PET-OMAD-S (machine-learned potential) gives Ga$_4$PAs$_2$Bi (No. 38) a Voigt–Reuss–Hill shear modulus of 29.07 GPa, a Hill Young's modulus E$_H$ of 74.64 GPa, a Poisson's ratio (Voigt–Reuss–Hill average) of 0.284, a longitudinal acoustic velocity (polycrystalline average) of 4.087 km s⁻¹, a transverse sound velocity v$_t$ of the polycrystalline aggregate of 2.245 km s⁻¹ and a θ$_D$ from elastic constants of 258.1 K.
PET-OMAD-S (machine-learned potential) gives Hf$_3$MoC$_4$ (No. 221) a Voigt–Reuss–Hill shear modulus of 160.5 GPa, a Hill Young's modulus E$_H$ of 395.7 GPa, an elastic stiffness constant C$_{11}$ of 540.5 GPa, an elastic stiffness constant C$_{12}$ of 100.4 GPa, an elastic stiffness constant C$_{44}$ of 129.6 GPa and a Poisson's ratio (Voigt–Reuss–Hill average) of 0.233.
SevenNet-l3i5 (machine-learned potential) predicts that ordered RbIn$_{0.5}$Ga$_{0.5}$S$_2$ (No. 10) has a Voigt–Reuss–Hill shear modulus of 17.79 GPa, a Hill Young's modulus E$_H$ of 47.37 GPa, a Poisson's ratio (Voigt–Reuss–Hill average) of 0.331, a longitudinal acoustic velocity (polycrystalline average) of 4.157 km s⁻¹, a transverse sound velocity v$_t$ of the polycrystalline aggregate of 2.087 km s⁻¹ and a θ$_D$ from elastic constants of 239.7 K.
PET-OMat-S (machine-learned potential) predicts that ordered Sc$_2$TiMg$_{0.5}$Zn$_{0.5}$N (No. 139) has a Voigt–Reuss–Hill shear modulus of 75.11 GPa, a Hill Young's modulus E$_H$ of 182.6 GPa, a highest Gamma-point phonon wavenumber of the calculated cell of 515.0 cm⁻¹, a Poisson's ratio (Voigt–Reuss–Hill average) of 0.216, a longitudinal acoustic velocity (polycrystalline average) of 7.245 km s⁻¹ and a transverse sound velocity v$_t$ of the polycrystalline aggregate of 4.363 km s⁻¹.
MACE-MPA-0 (machine-learned potential) gives BiAlPAs (No. 9) a Voigt–Reuss–Hill shear modulus of 11.46 GPa, a Hill Young's modulus E$_H$ of 30.91 GPa, a Poisson's ratio (Voigt–Reuss–Hill average) of 0.349, a longitudinal acoustic velocity (polycrystalline average) of 2.985 km s⁻¹, a transverse sound velocity v$_t$ of the polycrystalline aggregate of 1.438 km s⁻¹ and a θ$_D$ from elastic constants of 163.3 K.
optPBE-vdW predicts that BaRhSbO6 (P312) has a Voigt–Reuss–Hill shear modulus of 34.48 GPa, a Hill Young's modulus E$_H$ of 91.31 GPa, an elastic stiffness constant C$_{11}$ of 176.7 GPa, an elastic stiffness constant C$_{12}$ of 94.65 GPa, an elastic stiffness constant C$_{13}$ of 50.97 GPa and an elastic stiffness constant C$_{33}$ of 94.12 GPa.
MACE-MPA-0 (machine-learned potential) predicts that AgPdCuSn (No. 119) has a Voigt–Reuss–Hill shear modulus of 26.69 GPa, a Hill Young's modulus E$_H$ of 73.50 GPa, an elastic stiffness constant C$_{11}$ of 120.5 GPa, an elastic stiffness constant C$_{12}$ of 86.91 GPa, an elastic stiffness constant C$_{13}$ of 89.52 GPa and an elastic stiffness constant C$_{33}$ of 124.0 GPa.
PET-MAD-S 1.6 (machine-learned potential) predicts that La$_3$Mg$_2$Ga (No. 164) has a Voigt–Reuss–Hill shear modulus of 11.02 GPa, a Hill Young's modulus E$_H$ of 30.09 GPa, an elastic stiffness constant C$_{11}$ of 66.24 GPa, an elastic stiffness constant C$_{12}$ of 29.17 GPa, an elastic stiffness constant C$_{13}$ of 18.77 GPa and an elastic stiffness constant C$_{33}$ of 70.12 GPa.
PET-OMat-S (machine-learned potential) predicts that GaAl$_2$BAs$_4$ (No. 25) has a Voigt–Reuss–Hill shear modulus of 47.62 GPa, a Hill Young's modulus E$_H$ of 117.7 GPa, a Poisson's ratio (Voigt–Reuss–Hill average) of 0.236, an empirically estimated Vickers hardness of 7.190 GPa, a longitudinal acoustic velocity (polycrystalline average) of 5.662 km s⁻¹ and a transverse sound velocity v$_t$ of the polycrystalline aggregate of 3.329 km s⁻¹.
r2SCAN meta-GGA gives Ca$_3$S$_2$BrCl (No. 8) a Voigt–Reuss–Hill shear modulus of 20.30 GPa, a Hill Young's modulus E$_H$ of 50.63 GPa, a Poisson's ratio (Voigt–Reuss–Hill average) of 0.247, a longitudinal acoustic velocity (polycrystalline average) of 4.830 km s⁻¹ and a transverse sound velocity v$_t$ of the polycrystalline aggregate of 2.800 km s⁻¹.
PET-OMAD-S (machine-learned potential) predicts that monoclinic barium carbonate has a Voigt–Reuss–Hill shear modulus of 22.25 GPa, a Hill Young's modulus E$_H$ of 58.22 GPa, a Poisson's ratio (Voigt–Reuss–Hill average) of 0.308, a longitudinal acoustic velocity (polycrystalline average) of 4.357 km s⁻¹, a transverse sound velocity v$_t$ of the polycrystalline aggregate of 2.293 km s⁻¹ and a θ$_D$ from elastic constants of 306.2 K.
PET-OMat-S (machine-learned potential) gives TiIrAl$_5$ (No. 123) a Voigt–Reuss–Hill shear modulus of 64.20 GPa, a Hill Young's modulus E$_H$ of 163.6 GPa, an elastic stiffness constant C$_{11}$ of 218.3 GPa, an elastic stiffness constant C$_{12}$ of 56.65 GPa, an elastic stiffness constant C$_{13}$ of 82.16 GPa and an elastic stiffness constant C$_{33}$ of 207.2 GPa.
PET-OMAD-S (machine-learned potential) gives CaY$_3$Pt$_4$Zn$_2$ (No. 5) a Voigt–Reuss–Hill shear modulus of 37.09 GPa, a Hill Young's modulus E$_H$ of 99.84 GPa, a Poisson's ratio (Voigt–Reuss–Hill average) of 0.346, a longitudinal acoustic velocity (polycrystalline average) of 3.954 km s⁻¹, a transverse sound velocity v$_t$ of the polycrystalline aggregate of 1.918 km s⁻¹ and a θ$_D$ from elastic constants of 236.2 K.
PET-MAD-S 1.6 (machine-learned potential) predicts that Ti$_3$IrPdIn$_3$ (No. 174) has a Voigt–Reuss–Hill shear modulus of 55.38 GPa, a Hill Young's modulus E$_H$ of 144.0 GPa, an elastic stiffness constant C$_{11}$ of 188.7 GPa, an elastic stiffness constant C$_{12}$ of 79.90 GPa, an elastic stiffness constant C$_{13}$ of 91.99 GPa and an elastic stiffness constant C$_{33}$ of 178.1 GPa.
PET-MAD-S 1.6 (machine-learned potential) predicts that YAlCO (No. 186) has a Voigt–Reuss–Hill shear modulus of 102.5 GPa, a Hill Young's modulus E$_H$ of 252.1 GPa, an elastic stiffness constant C$_{11}$ of 287.1 GPa, an elastic stiffness constant C$_{12}$ of 73.20 GPa, an elastic stiffness constant C$_{13}$ of 102.9 GPa and an elastic stiffness constant C$_{33}$ of 269.7 GPa.
PET-MAD-S 1.6 (machine-learned potential) predicts that AgCd2AlS4 (I-42m) has a Voigt–Reuss–Hill shear modulus of 18.50 GPa, a Hill Young's modulus E$_H$ of 50.51 GPa, an elastic stiffness constant C$_{11}$ of 79.98 GPa, an elastic stiffness constant C$_{12}$ of 54.95 GPa, an elastic stiffness constant C$_{13}$ of 55.42 GPa and an elastic stiffness constant C$_{33}$ of 71.74 GPa.
PET-MAD-S 1.6 (machine-learned potential) gives WS2O (P6/mmm) a Voigt–Reuss–Hill shear modulus of 66.51 GPa, a Hill Young's modulus E$_H$ of 165.3 GPa, an elastic stiffness constant C$_{11}$ of 199.8 GPa, an elastic stiffness constant C$_{12}$ of 56.09 GPa, an elastic stiffness constant C$_{13}$ of 18.04 GPa and an elastic stiffness constant C$_{33}$ of 410.0 GPa.
PET-OMat-S (machine-learned potential) predicts that LiPd$_2$Au$_9$ (No. 164) has a Voigt–Reuss–Hill shear modulus of 23.52 GPa, a Hill Young's modulus E$_H$ of 66.44 GPa, an elastic stiffness constant C$_{11}$ of 168.4 GPa, an elastic stiffness constant C$_{12}$ of 113.3 GPa, an elastic stiffness constant C$_{13}$ of 102.5 GPa and an elastic stiffness constant C$_{33}$ of 168.4 GPa.
DFT (PBEsol) predicts that RbKPdCl$_4$ (No. 47) has a Voigt–Reuss–Hill shear modulus of 7.84 GPa, a Hill Young's modulus E$_H$ of 19.71 GPa, a highest Gamma-point phonon wavenumber of the calculated cell of 334.9 cm⁻¹, a Poisson's ratio (Voigt–Reuss–Hill average) of 0.257, a longitudinal acoustic velocity (polycrystalline average) of 2.855 km s⁻¹ and a transverse sound velocity v$_t$ of the polycrystalline aggregate of 1.634 km s⁻¹.
MACE-MPA-0 (machine-learned potential) predicts that MnPSe (Pmn21) (remark: doubtful: it relaxed to a cell whose proportions differ from the given one's by over 8%) has a Voigt–Reuss–Hill shear modulus of 65.68 GPa, a Hill Young's modulus E$_H$ of 150.9 GPa, a Poisson's ratio (Voigt–Reuss–Hill average) of 0.148, a longitudinal acoustic velocity (polycrystalline average) of 5.248 km s⁻¹, a transverse sound velocity v$_t$ of the polycrystalline aggregate of 3.372 km s⁻¹ and a θ$_D$ from elastic constants of 439.4 K.
PET-OMat-S (machine-learned potential) predicts that Mg$_4$IrCu (No. 97) has a Voigt–Reuss–Hill shear modulus of 31.07 GPa, a Hill Young's modulus E$_H$ of 80.55 GPa, an elastic stiffness constant C$_{11}$ of 94.42 GPa, an elastic stiffness constant C$_{12}$ of 70.64 GPa, an elastic stiffness constant C$_{13}$ of 32.34 GPa and an elastic stiffness constant C$_{33}$ of 133.2 GPa.
SevenNet-l3i5 (machine-learned potential) predicts that ZrAuHg$_4$ (No. 191) has a Voigt–Reuss–Hill shear modulus of 7.49 GPa, a Hill Young's modulus E$_H$ of 21.75 GPa, an elastic stiffness constant C$_{11}$ of 88.71 GPa, an elastic stiffness constant C$_{12}$ of 77.36 GPa, an elastic stiffness constant C$_{13}$ of 60.49 GPa and an elastic stiffness constant C$_{33}$ of 109.8 GPa.
PET-OMAD-S (machine-learned potential) gives ordered YIn$_{0.5}$Al$_{0.5}$N$_2$ (No. 156) a Voigt–Reuss–Hill shear modulus of 30.02 GPa, a Hill Young's modulus E$_H$ of 83.36 GPa, an elastic stiffness constant C$_{11}$ of 174.9 GPa, an elastic stiffness constant C$_{12}$ of 106.0 GPa, an elastic stiffness constant C$_{13}$ of 100.2 GPa and an elastic stiffness constant C$_{33}$ of 159.1 GPa.
PET-OMAD-S (machine-learned potential) predicts that RuPdCuGa (No. 47) has a Voigt–Reuss–Hill shear modulus of 67.94 GPa, a Hill Young's modulus E$_H$ of 182.0 GPa, a Poisson's ratio (Voigt–Reuss–Hill average) of 0.339, a longitudinal acoustic velocity (polycrystalline average) of 5.096 km s⁻¹, a transverse sound velocity v$_t$ of the polycrystalline aggregate of 2.513 km s⁻¹ and a θ$_D$ from elastic constants of 355.9 K.